ωB97X-D3(BJ) run on gaseous MgPh2, name: diphenylmagnesium finished: Hirshfeld charge q(Mg) = 0.66 e, Hirshfeld charge on each phenyl ligand = -0.33 e